Relaxed structures from a DFT study of interstitial B at the coincidence interface of tetragonal WSi2(110) with Ta-terminated WC-type TaN(0001)

They can include metastable forms and reference structures, such as a clean host or a free molecule. Learned potentials proposed many of the starting structures, and made any amorphous part.

A slab (BN27Si48Ta36W24), relaxed in r2SCAN with the first 30 atoms held:
136
Lattice="9.0291 0 0 4.4596 7.8509 0 0 0 35.37" pbc="T T F"
N 3.087 0.066 13.647
N 4.555 2.67 13.633
N 7.56 2.696 13.634
N 5.983 5.327 13.565
N 9.033 5.284 13.633
N 0.057 0.073 13.676
N 6.062 0.069 13.683
N 1.55 2.692 13.656
N 3.017 5.288 13.671
Ta 4.52 4.399 15.024
Ta 7.423 4.5 14.988
Ta 6.052 7.072 15.049
Ta 6.108 1.781 15.085
Ta 9.1 1.89 15.107
Ta 10.508 4.349 15.133
Ta 9.045 6.99 15.101
Ta 3.102 1.817 15.178
Ta 12.052 7.009 15.187
Si 5.632 5.585 17.247
Si 7.836 1.638 17.416
Si 10.167 2.918 17.395
Si 5.564 3.06 17.352
Si 10.132 5.704 17.4
Si 7.736 6.951 17.38
W 1.064 0.369 17.514
W 5.571 0.404 17.495
W 7.966 4.25 17.503
W 3.317 4.338 17.486
Si 3.318 1.665 17.698
Si 12.384 6.914 17.69
B 3.071 0.074 5.164
Ta 6.061 1.815 6.513
Ta 9.061 1.817 6.517
Ta 3.046 1.854 6.458
Ta 4.537 4.43 6.514
Ta 7.544 4.422 6.509
Ta 10.553 4.43 6.52
Ta 5.99 7.032 6.453
Ta 9.067 7.028 6.458
Ta 12.041 7.051 6.521
N 3.059 0.069 7.974
N 6.089 0.08 7.98
N 9.056 0.083 7.98
N 4.565 2.695 7.976
N 7.555 2.684 7.958
N 10.544 2.698 7.981
N 3.02 5.305 7.979
N 6.033 5.279 7.97
N 9.044 5.279 7.976
Ta 6.021 7.05 9.342
Ta 9.027 7.049 9.349
Ta 3.046 1.81 9.351
Ta 6.055 1.811 9.362
Ta 9.066 1.813 9.366
Ta 4.532 4.429 9.359
Ta 7.543 4.43 9.352
Ta 10.551 4.429 9.371
Ta 12.037 7.049 9.375
N 0.045 0.068 10.808
N 3.061 0.073 10.793
N 6.069 0.065 10.809
N 1.542 2.68 10.812
N 4.539 2.677 10.799
N 7.556 2.681 10.797
N 3.016 5.309 10.812
N 6.029 5.308 10.781
N 9.044 5.306 10.797
Ta 3.053 1.81 12.241
Ta 6.062 1.811 12.227
Ta 9.066 1.81 12.241
Ta 4.524 4.433 12.205
Ta 7.534 4.432 12.198
Ta 10.551 4.431 12.243
Ta 9.032 7.042 12.228
Ta 6.014 7.054 12.208
Ta 12.038 7.048 12.257
Si 6.733 1.041 19.737
W 4.486 2.36 19.749
Si 2.209 3.66 19.737
Si 6.738 3.658 19.701
Si 4.468 4.963 19.725
Si 8.976 4.957 19.728
W 6.713 6.263 19.737
Si 8.947 7.577 19.74
Si 2.204 1.022 19.799
W 8.994 2.333 19.753
W 11.208 6.269 19.761
Si 4.457 7.582 19.799
W 1.105 0.378 22.029
W 5.616 0.383 22.014
Si 3.364 1.698 22.027
Si 7.872 1.698 22.014
Si 5.602 2.999 22.03
Si 10.106 2.997 22.017
W 3.338 4.309 22.01
W 7.85 4.306 22.009
Si 5.595 5.614 22.016
Si 10.098 5.616 22.036
Si 7.822 6.913 22.011
Si 12.334 6.918 22.032
Si 2.228 1.033 24.301
Si 6.74 1.033 24.294
W 4.478 2.344 24.278
W 8.992 2.343 24.277
Si 2.216 3.655 24.295
Si 6.732 3.655 24.295
Si 4.456 4.958 24.293
Si 8.968 4.956 24.296
W 6.708 6.268 24.277
W 11.221 6.268 24.281
Si 4.444 7.578 24.303
Si 8.959 7.579 24.294
W 1.106 0.38 26.532
W 5.62 0.38 26.53
W 3.336 4.306 26.53
W 7.85 4.305 26.531
Si 3.363 1.694 26.585
Si 7.877 1.693 26.583
Si 5.595 2.993 26.583
Si 10.109 2.993 26.583
Si 5.592 5.619 26.583
Si 10.105 5.618 26.584
Si 7.824 6.918 26.584
Si 12.338 6.918 26.585
W 4.479 2.343 28.712
W 8.993 2.343 28.712
W 6.708 6.268 28.712
W 11.222 6.268 28.712
Si 2.194 1.013 28.871
Si 6.708 1.013 28.868
Si 2.249 3.673 28.868
Si 6.763 3.673 28.87
Si 4.423 4.938 28.868
Si 8.938 4.938 28.871
Si 4.479 7.598 28.871
Si 8.993 7.598 28.869

A slab (BN27Si48Ta36W24), relaxed in r2SCAN with the first 30 atoms held:
136
Lattice="9.0291 0 0 4.4596 7.8509 0 0 0 35.37" pbc="T T F"
N 3.087 0.066 13.647
N 4.555 2.67 13.633
N 7.56 2.696 13.634
N 5.983 5.327 13.565
N 9.033 5.284 13.633
N 0.057 0.073 13.676
N 6.062 0.069 13.683
N 1.55 2.692 13.656
N 3.017 5.288 13.671
Ta 4.52 4.399 15.024
Ta 7.423 4.5 14.988
Ta 6.052 7.072 15.049
Ta 6.108 1.781 15.085
Ta 9.1 1.89 15.107
Ta 10.508 4.349 15.133
Ta 9.045 6.99 15.101
Ta 3.102 1.817 15.178
Ta 12.052 7.009 15.187
Si 5.632 5.585 17.247
Si 7.836 1.638 17.416
Si 10.167 2.918 17.395
Si 5.564 3.06 17.352
Si 10.132 5.704 17.4
Si 7.736 6.951 17.38
W 1.064 0.369 17.514
W 5.571 0.404 17.495
W 7.966 4.25 17.503
W 3.317 4.338 17.486
Si 3.318 1.665 17.698
Si 12.384 6.914 17.69
Ta 3.048 1.815 6.507
Ta 6.058 1.813 6.505
Ta 9.068 1.814 6.508
Ta 4.533 4.432 6.502
Ta 7.545 4.431 6.5
Ta 10.555 4.432 6.508
Ta 9.032 7.049 6.506
Ta 12.04 7.049 6.509
Ta 6.021 7.05 6.503
N 0.047 0.07 7.974
N 3.06 0.07 7.971
N 6.07 0.068 7.974
N 1.536 2.686 7.975
N 4.545 2.684 7.97
N 7.556 2.684 7.97
N 3.02 5.305 7.973
N 6.031 5.304 7.964
N 9.044 5.304 7.97
Ta 7.542 4.43 9.348
Ta 3.046 1.812 9.363
Ta 6.055 1.812 9.359
Ta 9.066 1.813 9.363
Ta 4.53 4.43 9.351
Ta 10.552 4.43 9.363
Ta 6.018 7.049 9.354
Ta 9.03 7.048 9.361
Ta 12.037 7.048 9.368
N 0.042 0.069 10.807
N 3.061 0.074 10.802
N 6.072 0.065 10.808
N 1.539 2.682 10.812
N 4.541 2.679 10.798
N 7.556 2.681 10.795
N 3.016 5.309 10.805
N 6.028 5.305 10.781
N 9.045 5.303 10.796
Ta 3.053 1.81 12.245
Ta 6.063 1.812 12.227
Ta 9.066 1.811 12.241
Ta 4.524 4.433 12.204
Ta 7.535 4.431 12.198
Ta 10.55 4.431 12.241
Ta 9.032 7.042 12.232
Ta 6.013 7.054 12.212
Ta 12.038 7.048 12.255
Si 6.732 1.042 19.737
W 4.485 2.36 19.748
Si 2.209 3.66 19.738
Si 6.737 3.658 19.701
Si 4.468 4.963 19.726
Si 8.975 4.958 19.729
W 6.712 6.264 19.736
Si 8.946 7.577 19.741
Si 2.204 1.023 19.799
W 8.993 2.334 19.751
W 11.207 6.269 19.76
Si 4.456 7.582 19.799
W 1.104 0.38 22.026
W 5.614 0.382 22.01
Si 3.364 1.699 22.03
Si 7.869 1.699 22.012
Si 5.599 2.999 22.033
Si 10.105 2.998 22.015
W 3.337 4.311 22.009
W 7.848 4.307 22.008
Si 5.595 5.616 22.02
Si 10.097 5.617 22.034
Si 7.82 6.914 22.014
Si 12.334 6.919 22.031
Si 2.226 1.034 24.304
Si 6.732 1.032 24.291
W 4.472 2.343 24.28
W 8.988 2.347 24.272
Si 2.218 3.654 24.289
Si 6.724 3.657 24.301
Si 4.46 4.958 24.299
Si 8.962 4.96 24.291
W 6.71 6.273 24.279
W 11.222 6.267 24.276
Si 4.448 7.581 24.299
Si 8.957 7.581 24.297
W 1.094 0.389 26.53
W 5.628 0.375 26.528
W 3.344 4.3 26.526
W 7.838 4.315 26.527
Si 3.356 1.688 26.613
Si 7.857 1.693 26.552
Si 5.59 2.984 26.607
Si 10.105 3.004 26.563
Si 5.592 5.63 26.607
Si 10.105 5.61 26.563
Si 7.826 6.927 26.613
Si 12.354 6.921 26.554
W 8.9 2.39 28.675
W 11.31 6.224 28.676
W 4.403 2.27 28.783
W 6.779 6.344 28.783
Si 6.762 0.999 28.864
Si 1.952 1.198 28.924
Si 2.218 3.702 28.856
Si 6.701 3.72 28.854
Si 4.48 4.894 28.852
Si 8.964 4.912 28.858
Si 9.229 7.416 28.922
Si 4.42 7.614 28.867
B 3.361 0.381 29.837

A slab (BN27Si48Ta36W24), relaxed in r2SCAN with the first 30 atoms held:
136
Lattice="9.0291 0 0 4.4596 7.8509 0 0 0 35.37" pbc="T T F"
N 3.087 0.066 13.647
N 4.555 2.67 13.633
N 7.56 2.696 13.634
N 5.983 5.327 13.565
N 9.033 5.284 13.633
N 0.057 0.073 13.676
N 6.062 0.069 13.683
N 1.55 2.692 13.656
N 3.017 5.288 13.671
Ta 4.52 4.399 15.024
Ta 7.423 4.5 14.988
Ta 6.052 7.072 15.049
Ta 6.108 1.781 15.085
Ta 9.1 1.89 15.107
Ta 10.508 4.349 15.133
Ta 9.045 6.99 15.101
Ta 3.102 1.817 15.178
Ta 12.052 7.009 15.187
Si 5.632 5.585 17.247
Si 7.836 1.638 17.416
Si 10.167 2.918 17.395
Si 5.564 3.06 17.352
Si 10.132 5.704 17.4
Si 7.736 6.951 17.38
W 1.064 0.369 17.514
W 5.571 0.404 17.495
W 7.966 4.25 17.503
W 3.317 4.338 17.486
Si 3.318 1.665 17.698
Si 12.384 6.914 17.69
Ta 3.048 1.815 6.507
Ta 6.058 1.813 6.505
Ta 9.068 1.814 6.508
Ta 4.533 4.432 6.502
Ta 7.545 4.431 6.5
Ta 10.555 4.432 6.508
Ta 9.032 7.049 6.506
Ta 12.04 7.049 6.509
Ta 6.021 7.05 6.503
N 0.047 0.07 7.974
N 3.06 0.07 7.971
N 6.07 0.068 7.974
N 1.536 2.686 7.975
N 4.545 2.684 7.97
N 7.556 2.684 7.97
N 3.02 5.305 7.973
N 6.031 5.304 7.964
N 9.044 5.304 7.97
Ta 7.542 4.43 9.348
Ta 3.046 1.812 9.363
Ta 6.055 1.812 9.359
Ta 9.066 1.813 9.363
Ta 4.53 4.43 9.351
Ta 10.552 4.43 9.363
Ta 6.018 7.049 9.354
Ta 9.03 7.048 9.361
Ta 12.037 7.048 9.368
N 0.042 0.069 10.807
N 3.061 0.074 10.802
N 6.072 0.065 10.808
N 1.539 2.682 10.812
N 4.541 2.679 10.798
N 7.556 2.681 10.795
N 3.016 5.309 10.805
N 6.028 5.305 10.781
N 9.045 5.303 10.796
Ta 3.053 1.81 12.245
Ta 6.063 1.812 12.227
Ta 9.066 1.811 12.241
Ta 4.524 4.433 12.204
Ta 7.535 4.431 12.198
Ta 10.55 4.431 12.242
Ta 9.032 7.042 12.232
Ta 6.013 7.054 12.212
Ta 12.038 7.048 12.255
Si 6.732 1.042 19.737
W 4.485 2.361 19.749
Si 2.209 3.66 19.738
Si 6.738 3.658 19.701
Si 4.467 4.963 19.726
Si 8.976 4.958 19.729
W 6.712 6.263 19.736
Si 8.947 7.577 19.739
Si 2.204 1.023 19.799
W 8.994 2.334 19.753
W 11.207 6.269 19.762
Si 4.456 7.582 19.8
W 1.105 0.378 22.029
W 5.615 0.383 22.011
Si 3.365 1.7 22.03
Si 7.871 1.699 22.01
Si 5.599 2.999 22.032
Si 10.108 2.999 22.017
W 3.337 4.31 22.011
W 7.849 4.307 22.009
Si 5.591 5.613 22.016
Si 10.1 5.617 22.039
Si 7.821 6.913 22.007
Si 12.332 6.917 22.035
Si 2.231 1.035 24.298
Si 6.736 1.032 24.287
W 4.477 2.344 24.279
W 8.993 2.345 24.272
Si 2.226 3.662 24.31
Si 6.727 3.652 24.292
Si 4.443 4.952 24.309
Si 8.97 4.961 24.293
W 6.705 6.268 24.273
W 11.219 6.269 24.282
Si 4.438 7.578 24.3
Si 8.96 7.582 24.287
W 1.104 0.381 26.517
W 5.619 0.381 26.515
Si 7.852 1.681 26.541
W 7.849 4.306 26.516
Si 7.845 6.932 26.541
Si 3.359 1.704 26.617
Si 5.586 3 26.616
Si 10.093 2.985 26.554
W 3.334 4.306 26.565
Si 5.605 5.628 26.554
Si 10.111 5.613 26.617
Si 12.339 6.909 26.618
W 8.918 2.301 28.678
W 6.78 6.312 28.678
W 4.45 2.389 28.778
W 11.246 6.225 28.778
Si 2.189 0.991 28.871
Si 6.67 0.993 28.86
Si 10.974 3.497 28.92
Si 6.783 3.665 28.87
Si 8.915 4.947 28.871
Si 4.724 5.114 28.919
Si 4.48 7.621 28.871
Si 9.028 7.62 28.86
B 3.333 4.308 29.843

A slab (BN27Si48Ta36W24), relaxed in r2SCAN with the first 30 atoms held:
136
Lattice="9.0291 0 0 4.4596 7.8509 0 0 0 35.37" pbc="T T F"
N 3.087 0.066 13.647
N 4.555 2.67 13.633
N 7.56 2.696 13.634
N 5.983 5.327 13.565
N 9.033 5.284 13.633
N 0.057 0.073 13.676
N 6.062 0.069 13.683
N 1.55 2.692 13.656
N 3.017 5.288 13.671
Ta 4.52 4.399 15.024
Ta 7.423 4.5 14.988
Ta 6.052 7.072 15.049
Ta 6.108 1.781 15.085
Ta 9.1 1.89 15.107
Ta 10.508 4.349 15.133
Ta 9.045 6.99 15.101
Ta 3.102 1.817 15.178
Ta 12.052 7.009 15.187
Si 5.632 5.585 17.247
Si 7.836 1.638 17.416
Si 10.167 2.918 17.395
Si 5.564 3.06 17.352
Si 10.132 5.704 17.4
Si 7.736 6.951 17.38
W 1.064 0.369 17.514
W 5.571 0.404 17.495
W 7.966 4.25 17.503
W 3.317 4.338 17.486
Si 3.318 1.665 17.698
Si 12.384 6.914 17.69
Ta 3.048 1.815 6.507
Ta 6.058 1.813 6.505
Ta 9.068 1.814 6.508
Ta 4.533 4.432 6.502
Ta 7.545 4.431 6.5
Ta 10.555 4.432 6.508
Ta 9.032 7.049 6.506
Ta 12.04 7.049 6.509
Ta 6.021 7.05 6.503
N 0.047 0.07 7.974
N 3.06 0.07 7.971
N 6.07 0.068 7.974
N 1.536 2.686 7.975
N 4.545 2.684 7.97
N 7.556 2.684 7.97
N 3.02 5.305 7.973
N 6.031 5.304 7.964
N 9.044 5.304 7.97
Ta 7.542 4.43 9.348
Ta 3.046 1.812 9.363
Ta 6.055 1.812 9.359
Ta 9.066 1.813 9.363
Ta 4.53 4.43 9.351
Ta 10.552 4.43 9.363
Ta 6.019 7.049 9.354
Ta 9.03 7.048 9.361
Ta 12.037 7.048 9.368
N 0.042 0.069 10.807
N 3.061 0.074 10.802
N 6.072 0.066 10.808
N 1.539 2.682 10.812
N 4.541 2.679 10.798
N 7.556 2.681 10.795
N 3.016 5.309 10.805
N 6.028 5.305 10.781
N 9.045 5.303 10.796
Ta 3.053 1.81 12.245
Ta 6.062 1.812 12.227
Ta 9.066 1.811 12.241
Ta 4.524 4.433 12.204
Ta 7.535 4.431 12.198
Ta 10.55 4.431 12.242
Ta 9.032 7.042 12.232
Ta 6.014 7.054 12.212
Ta 12.038 7.048 12.255
Si 6.73 1.041 19.736
Si 2.209 3.662 19.734
Si 6.739 3.66 19.7
Si 4.467 4.963 19.725
Si 8.976 4.959 19.727
W 6.712 6.264 19.742
Si 8.946 7.576 19.739
Si 2.202 1.021 19.796
W 8.994 2.334 19.756
W 4.484 2.36 19.751
W 11.207 6.27 19.765
Si 4.456 7.582 19.8
W 1.103 0.379 22.033
W 5.611 0.383 22.015
Si 3.36 1.697 22.016
Si 7.871 1.698 22.009
Si 5.6 3 22.024
Si 10.107 3 22.005
W 3.337 4.309 22.015
W 7.851 4.308 22.011
Si 5.596 5.617 22.017
Si 10.096 5.617 22.043
Si 7.821 6.913 22.017
Si 12.329 6.917 22.033
Si 2.227 1.032 24.302
Si 6.727 1.022 24.272
W 4.478 2.348 24.276
W 8.988 2.341 24.274
Si 2.211 3.657 24.297
Si 6.74 3.667 24.273
Si 4.446 4.969 24.292
Si 8.96 4.952 24.319
W 6.706 6.274 24.289
W 11.218 6.265 24.292
Si 4.449 7.569 24.301
Si 8.961 7.586 24.317
W 1.119 0.384 26.543
W 5.636 0.392 26.542
Si 7.973 1.597 26.453
Si 5.493 3.092 26.453
W 3.317 4.305 26.541
W 7.828 4.296 26.542
Si 3.36 1.686 26.597
Si 10.105 3.003 26.595
Si 5.593 5.633 26.617
Si 10.09 5.636 26.593
Si 7.833 6.902 26.594
Si 12.331 6.905 26.62
B 6.732 2.344 27.866
W 4.581 2.332 28.701
W 8.884 2.356 28.701
W 11.224 6.227 28.736
W 6.699 6.311 28.737
Si 2.177 1.038 28.899
Si 2.258 3.65 28.897
Si 4.421 4.944 28.905
Si 8.957 4.957 28.888
Si 4.473 7.594 28.906
Si 8.966 7.581 28.886
Si 6.678 0.856 29.351
Si 6.786 3.832 29.352

A slab (BN27Si48Ta36W24), relaxed in r2SCAN with the first 30 atoms held:
136
Lattice="9.0291 0 0 4.4596 7.8509 0 0 0 35.37" pbc="T T F"
N 3.087 0.066 13.647
N 4.555 2.67 13.633
N 7.56 2.696 13.634
N 5.983 5.327 13.565
N 9.033 5.284 13.633
N 0.057 0.073 13.676
N 6.062 0.069 13.683
N 1.55 2.692 13.656
N 3.017 5.288 13.671
Ta 4.52 4.399 15.024
Ta 7.423 4.5 14.988
Ta 6.052 7.072 15.049
Ta 6.108 1.781 15.085
Ta 9.1 1.89 15.107
Ta 10.508 4.349 15.133
Ta 9.045 6.99 15.101
Ta 3.102 1.817 15.178
Ta 12.052 7.009 15.187
Si 5.632 5.585 17.247
Si 7.836 1.638 17.416
Si 10.167 2.918 17.395
Si 5.564 3.06 17.352
Si 10.132 5.704 17.4
Si 7.736 6.951 17.38
W 1.064 0.369 17.514
W 5.571 0.404 17.495
W 7.966 4.25 17.503
W 3.317 4.338 17.486
Si 3.318 1.665 17.698
Si 12.384 6.914 17.69
Ta 3.048 1.815 6.507
Ta 6.058 1.813 6.505
Ta 9.068 1.814 6.508
Ta 4.533 4.432 6.502
Ta 7.545 4.431 6.5
Ta 10.555 4.432 6.508
Ta 9.032 7.049 6.506
Ta 12.04 7.049 6.509
Ta 6.021 7.05 6.503
N 0.047 0.07 7.974
N 3.06 0.07 7.971
N 6.07 0.068 7.974
N 1.536 2.686 7.975
N 4.545 2.684 7.97
N 7.556 2.684 7.97
N 3.02 5.305 7.973
N 6.031 5.304 7.964
N 9.044 5.304 7.97
Ta 7.542 4.43 9.348
Ta 3.046 1.812 9.363
Ta 6.055 1.812 9.359
Ta 9.066 1.813 9.363
Ta 4.53 4.43 9.351
Ta 10.552 4.43 9.363
Ta 6.018 7.049 9.354
Ta 9.03 7.048 9.361
Ta 12.037 7.048 9.367
N 0.042 0.069 10.807
N 3.061 0.074 10.802
N 6.072 0.065 10.808
N 1.539 2.682 10.812
N 4.541 2.679 10.798
N 7.556 2.681 10.795
N 3.016 5.309 10.805
N 6.028 5.305 10.781
N 9.045 5.303 10.796
Ta 3.053 1.81 12.245
Ta 6.062 1.812 12.227
Ta 9.066 1.811 12.241
Ta 4.524 4.433 12.204
Ta 7.535 4.431 12.198
Ta 10.55 4.431 12.241
Ta 9.032 7.042 12.232
Ta 6.014 7.054 12.212
Ta 12.038 7.048 12.255
Si 6.732 1.042 19.738
W 4.486 2.362 19.746
Si 2.209 3.661 19.737
Si 6.738 3.659 19.701
Si 4.469 4.965 19.726
Si 8.976 4.959 19.728
W 6.713 6.265 19.736
Si 8.947 7.579 19.743
Si 2.204 1.024 19.799
W 8.994 2.334 19.751
W 11.208 6.27 19.761
Si 4.456 7.582 19.8
W 1.105 0.38 22.027
W 5.613 0.386 22.011
Si 3.364 1.7 22.026
Si 7.87 1.699 22.012
Si 5.602 3 22.03
Si 10.106 2.999 22.014
W 3.338 4.311 22.009
W 7.85 4.309 22.007
Si 5.597 5.618 22.019
Si 10.097 5.62 22.038
Si 7.823 6.915 22.015
Si 12.331 6.92 22.035
Si 2.231 1.034 24.299
Si 6.737 1.032 24.301
W 4.478 2.348 24.277
W 8.993 2.347 24.268
Si 2.215 3.66 24.287
Si 6.732 3.66 24.29
Si 4.457 4.964 24.293
Si 8.966 4.963 24.299
W 6.713 6.273 24.283
W 11.217 6.27 24.279
Si 4.442 7.577 24.3
Si 8.959 7.583 24.31
W 1.099 0.377 26.513
W 5.626 0.391 26.546
W 3.331 4.319 26.517
W 7.846 4.298 26.528
Si 3.353 1.682 26.589
Si 7.874 1.689 26.557
Si 5.601 3.006 26.567
Si 10.127 2.992 26.555
Si 5.584 5.614 26.582
Si 10.088 5.63 26.605
Si 7.824 6.923 26.639
Si 12.338 6.927 26.59
W 9.023 2.306 28.676
W 4.493 2.358 28.688
Si 2.273 3.646 28.842
W 6.69 6.265 28.764
W 11.149 6.278 28.755
Si 4.483 7.568 28.829
B 5.13 0.191 28.898
Si 2.229 1.004 28.865
Si 6.846 1.139 28.875
Si 6.753 3.651 28.872
Si 8.972 4.777 28.856
Si 4.421 4.979 28.85
Si 8.908 6.669 30.158
